Within r2SCAN+rVV10, the reaction SiH2Cl2(g) → SiHCl2* + H* (dissociative adsorption) at neighbouring atoms of two dimers in one row (bare Si and bare Si) on adsorbate-free Si(001)-(2×1) (2.36 nm² surface cell) (remark: the path was followed in a higher electronic state) is found to have a zero-point correction to the reaction energy (from the separated reactants to the product) of 0.02 eV.